{"formula": "ZrTiSi4", "sg": "#38", "xc": "PBEsol", "E_form [eV per atom]": -0.70}
{"formula": "NbSnSSe3", "sg": "#156", "xc": "LDA", "remark": "doubtful: it includes the strain energy of another functional's geometry", "E_form [eV per atom]": -0.50}
{"formula": "AgIn2", "sg": "I4/mmm", "xc": "PBE", "E_form [eV per atom]": 0.02}
{"formula": "BaSrTiSnO6", "sg": "#82", "xc": "r2SCAN+rVV10", "remark": "doubtful: it includes the strain energy of another functional's geometry", "E_form [eV per atom]": -3.06}